Calculated properties

According to r²SCAN+rVV10, the ordered Mg0.5Cd0.5SnAs2 (1 0 3) surface (I-4) has a specific surface energy of 0.81 J/m2.